With CCSD(T)//ωB97X-D3(BJ), we obtain for the gas-phase dissociative ionization e⁻ + WH2F4 → WHF4 + H⁺ + 2 e⁻ (remark: not checked against measurements) a 0 K thermochemical threshold energy of 15.69 eV.
Calculations on O⁻ formation from gaseous ClCO by electron-induced ion-pair dissociation, leaving CCl⁺ with CCSD(T)//ωB97X-D3(BJ) (remark: not checked against measurements) yield a 0 K thermochemical threshold energy of 14.54 eV.
Calculations on the gas-phase ion-pair formation e⁻ + PFBr2 → PFBr⁺ + Br⁻ + e⁻ with PBE0-D3(BJ)//ωB97X-D3(BJ) (remark: not checked against measurements) yield a 0 K thermochemical threshold energy of 8.22 eV.
Calculations on the gas-phase dissociative electron attachment e⁻ + GaCl3(OH2) → GaCl2(OH2)⁻ (as loosely held pieces) + Cl with CCSD(T)//ωB97X-D3(BJ) (remark: not checked against measurements) yield a 0 K thermochemical threshold energy of 1.38 eV.
Calculations on the gas-phase dissociative electron attachment e⁻ + SiH(NHMe) → SiH + NHMe⁻ with B2GP-PLYP-D3(BJ)//ωB97X-D3(BJ) (remark: not checked against measurements) yield a 0 K thermochemical threshold energy of 3.93 eV.
Calculations on the gas-phase ion-pair formation e⁻ + Hf(NH2)(NMe2) → Hf(NH2)⁺ + NMe2⁻ + e⁻ with ωB97M-V//ωB97X-D3(BJ) (remark: not checked against measurements; spin-contaminated) yield a 0 K thermochemical threshold energy of 9.66 eV.
Calculations on the gas-phase dissociative electron attachment e⁻ + Si(NEtMe)(OMe)2 → Si(NEtMe)(OMe) + OCH3⁻ with B2GP-PLYP-D3(BJ)//ωB97X-D3(BJ) (remark: not checked against measurements) yield a 0 K thermochemical threshold energy of 1.29 eV.
With PBE0-D3(BJ)//ωB97X-D3(BJ), we obtain for the dissociative (e,2e) ionization of gas-phase Al(NH<sub>3</sub>) to NH<sub>3</sub>⁺ and neutral Al (remark: not checked against measurements; a structure keeps a stray imaginary mode) a 0 K thermochemical threshold energy of 10.59 eV.
Calculations on the reaction RuF₂(OH)(g) + e⁻ → RuF(OH)⁺(g) + F(g) + 2e⁻ with B2GP-PLYP-D3(BJ)//ωB97X-D3(BJ) (remark: not checked against measurements; a ground state's spin is unsure) yield a 0 K thermochemical threshold energy of 12.94 eV.
With CCSD(T)//ωB97X-D3(BJ), we obtain for the gas-phase dissociative electron attachment e⁻ + Te(SiMe3)F → TeF + SiMe3⁻ (remark: not checked against measurements) a 0 K thermochemical threshold energy of 1.90 eV.
Calculations on the gas-phase dissociative ionization e⁻ + SiH2Br → SiH2⁺ + Br + 2 e⁻ with PBE0-D3(BJ)//ωB97X-D3(BJ) (remark: not checked against measurements) yield a 0 K thermochemical threshold energy of 12.16 eV.
Calculations on the gas-phase dissociative ionization e⁻ + GaMe2(NMe3) → GaMe2 + NMe3⁺ + 2 e⁻ with ωB97M-V//ωB97X-D3(BJ) (remark: not checked against measurements) yield a 0 K thermochemical threshold energy of 8.45 eV.
With PBE0-D3(BJ)//ωB97X-D3(BJ), we obtain for the gas-phase dissociative ionization e⁻ + IMe → C4H5N2 (SMILES C[N+]1=[C-][N]C=C1) + CH3⁺ + 2 e⁻ (parent molecule: 1,3-dimethylimidazol-2-ylidene) a 0 K thermochemical threshold energy of 13.12 eV.
With B2GP-PLYP-D3(BJ)//ωB97X-D3(BJ), we obtain for electron-impact ion-pair formation from gas-phase AlCl₂(NCO) yielding AlCl₂⁺ and NCO⁻ (remark: not checked against measurements) a 0 K thermochemical threshold energy of 9.48 eV.
With r2SCAN-D4//ωB97X-D3(BJ), we obtain for the gas-phase dissociative ionization e⁻ + AlH(OtBu) → Al(OtBu) + H⁺ + 2 e⁻ (remark: not checked against measurements) a 0 K thermochemical threshold energy of 15.26 eV.
With B2GP-PLYP-D3(BJ)//ωB97X-D3(BJ), we obtain for F-atom loss on electron ionization of gaseous CH<sub>3</sub>CF<sub>2</sub> (products: CH<sub>3</sub>CF⁺ + F + 2 e⁻) (parent molecule: 1,1-difluoroethyl radical) (remark: not checked against measurements) a 0 K thermochemical threshold energy of 13.53 eV.
Calculations on the gas-phase dissociative electron attachment e⁻ + NF2Cl → NF2 + Cl⁻ with CCSD(T)//ωB97X-D3(BJ) (remark: not checked against measurements) yield a 0 K thermochemical threshold energy of -2.05 eV.
Calculations on the gas-phase dissociative ionization e⁻ + SiH3(OH) → SiH2(OH)⁺ + H + 2 e⁻ with ωB97M-V//ωB97X-D3(BJ) (remark: not checked against measurements) yield a 0 K thermochemical threshold energy of 11.12 eV.
Calculations on the gas-phase ion-pair formation e⁻ + Ge2 → Ge⁺ + Ge⁻ + e⁻ (parent molecule: digermanium) with r2SCAN-D4//ωB97X-D3(BJ) (remark: not checked against measurements) yield a 0 K thermochemical threshold energy of 9.48 eV.
With PBE0-D3(BJ)//ωB97X-D3(BJ), we obtain for the gas-phase dissociative electron attachment e⁻ + SiEt2Cl → SiEt2 + Cl⁻ (remark: not checked against measurements) a 0 K thermochemical threshold energy of 0.47 eV.
Calculations on the gas-phase dissociative ionization e⁻ + SiCpMe3 → SiMe3⁺ + Cp + 2 e⁻ with B2GP-PLYP-D3(BJ)//ωB97X-D3(BJ) (remark: not checked against measurements) yield a 0 K thermochemical threshold energy of 9.42 eV.
With r2SCAN-D4//ωB97X-D3(BJ), we obtain for the gas-phase dissociative electron attachment e⁻ + SiH2(SiMe3) → SiH(SiMe3) + H⁻ (remark: not checked against measurements) a 0 K thermochemical threshold energy of 2.71 eV.
Calculations on the gas-phase dissociative ionization e⁻ + BH(NMe3) → B(NMe3)⁺ + H + 2 e⁻ with r2SCAN-D4//ωB97X-D3(BJ) (remark: not checked against measurements; a ground state's spin is unsure) yield a 0 K thermochemical threshold energy of 8.90 eV.
With ωB97M-V//ωB97X-D3(BJ), we obtain for the gas-phase dissociative electron attachment e⁻ + Ru(chd)(CO)3 → Ru(CO)3⁻ + chd (chd: 1,3-cyclohexadiene) (remark: not checked against measurements) a 0 K thermochemical threshold energy of 1.20 eV.
With CCSD(T)//ωB97X-D3(BJ), we obtain for the gas-phase dissociative electron attachment e⁻ + HfMeF3 → HfF3⁻ + CH3 (remark: not checked against measurements) a 0 K thermochemical threshold energy of 2.09 eV.
Calculations on the gas-phase dissociative electron attachment e⁻ + LaMe3 → LaMe2 + CH3⁻ with B2GP-PLYP-D3(BJ)//ωB97X-D3(BJ) (remark: not checked against measurements) yield a 0 K thermochemical threshold energy of 2.68 eV.
With r2SCAN-D4//ωB97X-D3(BJ), we obtain for F-atom loss on electron ionization of gaseous SnF<sub>3</sub>(OH) (products: SnF<sub>2</sub>(OH)⁺ + F + 2 e⁻) (remark: not checked against measurements) a 0 K thermochemical threshold energy of 13.99 eV.
With PBE0-D3(BJ)//ωB97X-D3(BJ), we obtain for the gas-phase dissociative electron attachment e⁻ + GaH2(NHMe) → GaH(NHMe)⁻ + H (remark: not checked against measurements) a 0 K thermochemical threshold energy of 2.16 eV.
With CCSD(T)//ωB97X-D3(BJ), we obtain for the gas-phase dissociative electron attachment e⁻ + SiMe2(iPr) → SiMe2⁻ + iPr (remark: not checked against measurements) a 0 K thermochemical threshold energy of 1.92 eV.
Calculations on the electron-attachment-induced fragmentation of vapor-phase IrHCl into IrCl⁻ and neutral H with r2SCAN-D4//ωB97X-D3(BJ) (remark: not checked against measurements; a ground state's spin is unsure) yield a 0 K thermochemical threshold energy of 0.95 eV.
Calculations on the gas-phase dissociative ionization e⁻ + PH(iPr) → PH + iPr⁺ + 2 e⁻ with PBE0-D3(BJ)//ωB97X-D3(BJ) (remark: not checked against measurements) yield a 0 K thermochemical threshold energy of 9.97 eV.
Calculations on the polar dissociation of an isolated C<sub>2</sub>F<sub>5</sub>CH<sub>2</sub>OH molecule by electron impact to isomerized CF<sub>3</sub>CFCH<sub>2</sub>OH⁺ and F⁻ (parent molecule: 2,2,3,3,3-pentafluoro-1-propanol) with PBE0-D3(BJ)//ωB97X-D3(BJ) (remark: not checked against measurements) yield a 0 K thermochemical threshold energy of 9.98 eV.